Simulation summary

Crystal; Space group; Theory; Effective electron mass at 18° to the [101] direction [m_0]; Electron effective mass along [010] [m_0]
C2H9Cl2NNiO4; P2_1; r2SCAN+U+rVV10; 18; 23